WC gives ordered Hf0.5Zr0.5O2 [No. 119] a ΔEf of -3.6 eV/atom.